Calculated properties

crystal	symmetry	system	functional	result
CeNiAl	P-62m	(11-21) slab	r2SCAN	r²SCAN adsorption energy of H -0.72 eV; r²SCAN adsorption energy of CH3 -0.08 eV; atomic hydrogen adsorption energy minus CH3 adsorption energy from the r²SCAN meta-GGA -0.64 eV
Mn3Ga4	C2/m	(11-2) slab	r2SCAN	r²SCAN adsorption energy of H -0.20 eV; r²SCAN adsorption energy of N 0.13 eV; r2SCAN adsorption energy of H relative to that of N -0.33 eV
MnFe14Ga	Cmmm	(001) slab	r2SCAN	r²SCAN adsorption energy of H -0.77 eV; r²SCAN adsorption energy of CH3 0.14 eV; atomic hydrogen adsorption energy minus CH3 adsorption energy from the r²SCAN meta-GGA -0.91 eV
Zr6P2O	C2/m	(310) slab	r2SCAN	r²SCAN adsorption energy of H -1.42 eV
Ba6Pd2O	C2/c	(110) surface	r2SCAN	r²SCAN adsorption energy of H -0.571 eV; r²SCAN adsorption energy of CO -1.63 eV; atomic hydrogen adsorption energy minus CO adsorption energy from the r²SCAN meta-GGA 1.06 eV
ScTiO	P4/nmm	(001) slab	r2SCAN	r²SCAN adsorption energy of H -0.233 eV
Hf4N3	C2/m	(31-1) slab, slab: large	r2SCAN	r²SCAN adsorption energy of H -0.60 eV
NbCuSi	P4/nmm	(111) slab	r2SCAN	r²SCAN adsorption energy of H -0.71 eV; r²SCAN adsorption energy of S -1.89 eV; r2SCAN adsorption energy of H relative to that of S 1.19 eV